Calculated properties

LiSr2AuP2 [P-6m2] by HSE06 with spin-orbit coupling → Eg,dir − Eg (HSE06+SOC) 0.00 eV, HSE06 band gap reduction due to spin-orbit coupling 0.01 eV